Calculated properties

Crystal & Case & Functional & Remark & Transition level ε(1+/0) measured down from the CBM [eV] & Transition level ε(1+/1-) measured from the VBM [eV] & Transition level ε(1+/0) measured from the VBM [eV] \\
\hline
N_O in low-density a-InGaZnO$_4$ (5.24 g/cm³) & at an O site originally bonded to Ga at 1.81 Å, Ga at 1.86 Å, Zn at 2.00 Å & HSE06 (relaxed in HSE06) & a learned potential made the glass; not checked against measurements, and a related check on crystals missed; one site in one model; includes a lasting rearrangement of the glass & 1.58 & 1.76 & 1.07 \\